VRu<sub>8</sub> [I4/mmm, no. 139] by PET-OMat-S (machine-learned potential) => volume 14 A^3/atom
AuSnBi [I4mm, no. 107] by rVV10 => volume 27 A^3/atom